DFT results

quartz (silica) in P3₂21, Zr(Si)-C(O) associate, net charge +2 e
functional: r²SCAN
remark: such values missed their lab check
O 1s E_B(defective) − E_B(pristine) in the initial-state picture for an atom 3.9 Å from the defect centre: 1.59 eV
Si 2p E_B(defective) − E_B(pristine) in the initial-state picture for an atom 4.2 Å from the defect centre: 2.30 eV
Si 2p E_B(defective) − E_B(pristine) in the initial-state picture for an atom 4.3 Å from the defect centre: 2.02 eV